Computed values

| compound | space group | system | method | remark | result |
|---|---|---|---|---|---|
| Mo2C (molybdenum carbide) | #60 | Sc_Mo | RPBE on r2SCAN geometries | not checked against measurements | solution energy (against bulk Sc and bulk Mo) -0.80 eV |
| aluminum interstitial in amorphous Ti38B25N37 | - | largest interstitial voids as initial sites, relaxed, arithmetic mean over sites | r2SCAN meta-GGA | not checked against measurements; a learned potential made the glass | solution energy (against bulk Al) 0.04 eV |
| NbSi2 (niobium silicide) | #180 | Mn_i | r2SCAN meta-GGA | not checked against measurements | solution energy (against bulk Mn) 2.18 eV |
| Al3Sc | Pm-3m | Be on Sc's site | PBEsol on r2SCAN geometries | not checked against measurements | solution energy (against bulk Be and bulk Sc) 3.50 eV |
| ZrC (zirconium carbide) | #225 | fluorine trapped by the carbon vacancy, fluorine absorbed from gaseous F2 at a site bordered by 6 Zr, counting the cost of creating the vacancy by moving one C to its elemental phase | r2SCAN+rVV10 on rescaled r2SCAN geometries | not checked against measurements | solution energy (without zero-point energy) -4.06 eV; solution energy (with zero-point energy from r2SCAN) -4.05 eV |
| GeS2 in non-crystalline form | - | one Ne atom, most stable location in one simulation box, center-to-nearest-atom distance in undisturbed glass: 3.36 Å, shortest contact: Ne···Ge 3.40 Å | PBE0-D3(BJ) on r2SCAN+rVV10 geometries | not checked against measurements; a learned potential made the glass | solution energy (from the free gas, negative if bound) -0.06 eV |
| MoP (molybdenum phosphide) | #187 | Mn_Mo | r2SCAN meta-GGA | not checked against measurements | solution energy (against bulk Mn and bulk Mo) 0.90 eV |
| Mo3Si (molybdenum silicide) | #223 | substitutional vanadium impurity at the Si site, chemical potentials bounded by the elemental phases or spontaneous vacancy formation, competing compounds not considered | PBEsol on r2SCAN geometries | not checked against measurements | solution energy (Mo-rich, V from bulk V) 0.22 eV; solution energy (Si-rich, V from bulk V) 1.70 eV |
| molybdenum interstitial in amorphous Al3O3N | - | defect charge +2, EF at mid-gap, mean over cells (lowest-energy site in each) | r2SCAN+rVV10 on r2SCAN geometries | not checked against measurements; a learned potential made the glass | solution energy (against bulk Mo) 3.06 eV; solution energy (against a free Mo atom) -2.92 eV |
| PtAl2 intermetallic | #225 | Ga_Pt, chemical potentials bounded by the elemental phases or spontaneous vacancy formation, competing compounds not considered | optB86b-vdW on r2SCAN geometries | not checked against measurements | solution energy (Pt-rich, Ga from bulk Ga) 2.18 eV; solution energy (Al-rich, Ga from bulk Ga) -0.47 eV |
| Ta | #229 | Ar_i, ground-state configuration, Ar in 6-fold Ta coordination, gaseous Ar as reservoir | PBEsol on rescaled r2SCAN geometries | not checked against measurements | solution energy (without zero-point energy) 8.46 eV; solution energy (with zero-point energy from r2SCAN) 8.52 eV |
| TiB2 (titanium boride) | #191 | Sn_Ti | PBEsol on r2SCAN geometries | not checked against measurements; may not be converged with the cell's size | solution energy (against bulk Sn and bulk Ti) 7.67 eV |
| NbB2 (niobium boride) | #191 | Mo_Nb | RPBE on r2SCAN geometries | not checked against measurements | solution energy (against bulk Mo and bulk Nb) 1.36 eV |
| GeSe in non-crystalline form | - | one N2 molecule, most stable location in one simulation box, center-to-nearest-atom distance in undisturbed glass: 2.87 Å, shortest contact: N···Ge 3.07 Å | r2SCAN+rVV10 | not checked against measurements; a learned potential made the glass | solution energy (from the free gas, negative if bound) 0.22 eV; zero-point correction to the solution energy 0.04 eV |
| Nb4N3 (niobium nitride) | #139 | Pd_N, most stable of the symmetry-inequivalent sites, chemical-potential limits from the pure elements or the onset of spontaneous vacancies, other compounds neglected | RPBE on r2SCAN geometries | not checked against measurements | solution energy (Nb-rich, Pd from bulk Pd) 4.16 eV; solution energy (N-rich, Pd from bulk Pd) 5.99 eV |
| HfAl2O5 in non-crystalline form | - | one Ne atom, most stable location in one simulation box, center-to-nearest-atom distance in undisturbed glass: 2.3 Å, shortest contact: Ne···O 2.46 Å | r2SCAN on r2SCAN+rVV10 geometries | not checked against measurements; a learned potential made the glass | solution energy (from the free gas, negative if bound) 0.61 eV |
| NbAl3 intermetallic | #139 | Rh_Al, energetically preferred site among the inequivalent ones | PBEsol on r2SCAN geometries | not checked against measurements | solution energy (against bulk Rh and bulk Al) 0.02 eV |
| interstitial W in a bond-switching model of normal-density amorphous SiO2 | - | defect charge +1, EF at mid-gap, mean over cells (lowest-energy site in each) | PBEsol on r2SCAN geometries | not checked against measurements; the glass is a bond-switching model; this method may prefer other sites | solution energy (against bulk W) 6.08 eV; solution energy (against a free W atom) -3.07 eV |
| TaSi2 (tantalum silicide) | #180 | Sb_Ta | RPBE on r2SCAN geometries | not checked against measurements | solution energy (against bulk Sb and bulk Ta) 5.69 eV |
| amorphous Sc2O3 | - | one N2 molecule, at one cell's lowest site, centred 0.87 Å from the nearest atom of the undisturbed glass, closest contact N to Sc 2.30 Å | r2SCAN on r2SCAN+rVV10 geometries | not checked against measurements; a learned potential made the glass; bonds of the glass change; for the intact gas, which may also react with the glass | solution energy (from the free gas, negative if bound) 2.22 eV |
| Ti2CN | I41/amd | In on C's site, an ordered alloy | r2SCAN meta-GGA | not checked against measurements | solution energy (against bulk In and diamond) 8.88 eV |
| Ag interstitial in a-SiOCN with 11% H | - | total cell charge 0, mean over cells of the lowest-energy site | HSE06 on r2SCAN geometries | not checked against measurements; the glass is a bond-switching model | solution energy (against a free Ag atom) -0.19 eV |
| Ti2AlC | P63/mmc | interstitial Re | r2SCAN meta-GGA | not checked against measurements | solution energy (against bulk Re) 1.65 eV |
| CoSi2 (cobalt silicide) | #225 | Be_Si, chemical potentials bounded by the elemental phases or spontaneous vacancy formation, competing compounds not considered | r2SCAN meta-GGA | not checked against measurements | solution energy (Co-rich, Be from bulk Be) 0.54 eV; solution energy (Si-rich, Be from bulk Be) 1.16 eV |
| an extra Y atom in amorphous TiO2 | - | charge +3, Fermi level at mid-gap, mean over cells' lowest sites | r2SCAN+rVV10 on r2SCAN geometries | not checked against measurements; a learned potential made the glass; the glass settled further in some cells | solution energy (against bulk Y) -9.71 eV; solution energy (against a free Y atom) -14.04 eV |
| WSi2 (tungsten silicide) | #139 | helium trapped by the silicon vacancy, V_Si-trapped He, 9 Si/5 W coordination, V_Si formation counted, referenced to He(g) and pure Si | RPBE on rescaled r2SCAN geometries | not checked against measurements; vacancy energies converge slowly with the cell's size in this crystal | solution energy (without zero-point energy) 3.81 eV; solution energy (with zero-point energy from r2SCAN) 3.91 eV |
| Zr | #194 | bound vacancy–carbon pair, C coordination: 6 Zr, incl. E_f(vacancy), C source: CH4, H2 released | r2SCAN meta-GGA | not checked against measurements; a site further from the vacancy may bind it more | solution energy (without zero-point energy) 1.72 eV; solution energy (with zero-point energy) 1.15 eV |
| NbC (niobium carbide) | #225 | Na_Nb, chemical potentials bounded by the elemental phases or spontaneous vacancy formation, competing compounds not considered | optB86b-vdW on r2SCAN geometries | not checked against measurements | solution energy (Nb-rich, Na from bulk Na) 2.57 eV; solution energy (C-rich, Na from bulk Na) 2.45 eV |
| nickel interstitial in amorphous GeO2 | - | defect charge +1, EF at mid-gap, mean over cells (lowest-energy site in each) | DD-PBE0 on r2SCAN geometries | not checked against measurements; a learned potential made the glass | solution energy (against a free Ni atom) -3.68 eV |
| NiSi (nickel silicide) | #62 | Rh_i | r2SCAN meta-GGA | not checked against measurements; it pushes an atom of Ni off its site | solution energy (against bulk Rh) 0.07 eV |
| TiC (titanium carbide) | #225 | iodine trapped by the titanium vacancy, I uptake from HI with H2 evolution, at a site bordered by 6 C, counting the cost of creating the vacancy by moving one Ti to its elemental phase | PBEsol on rescaled r2SCAN geometries | not checked against measurements | solution energy (without zero-point energy) 9.48 eV; solution energy (with zero-point energy from r2SCAN) 9.50 eV |
| AuAl2 intermetallic | #225 | Ge_Au, chemical potentials bounded by the elemental phases or spontaneous vacancy formation, competing compounds not considered | PBEsol on r2SCAN geometries | not checked against measurements | solution energy (Au-rich, Ge from bulk Ge) 1.41 eV; solution energy (Al-rich, Ge from bulk Ge) 0.05 eV |